DFT results

At the PBE level, the (010) surface of TaW [Cmmm] (9.2 Å film) shows a surface energy of 2.71 J/m2.
At the SevenNet-0 (machine-learned potential) level, the (001) surface plane of orthorhombic CdSnO3 [#62] (5.6 Å film) shows a surface energy of 0.96 J/m2.